{"compound": "CaAgP (10-10) surface", "space_group": "No. 189", "system": "slab thickness = 12.0 Å", "method": "PBE+D3(BJ)", "remark": "doubtful: it includes the strain energy of another functional's geometry", "E_surf [J/m2]": 1.4}
{"compound": "tetragonal lanthanum dicarbide (110) surface", "space_group": "No. 139", "system": "slab thickness = 8.4 Å", "method": "r²SCAN", "E_surf [J/m2]": 0.6}